Simulation summary

| crystal | functional | remark | static dielectric constant |
|---|---|---|---|
| amorphous germanium-antimony-selenium (11 at.% Ge, 34 at.% Sb and 55 at.% Se) | DFT (r2SCAN) | a learned potential made the glass | 21.743 |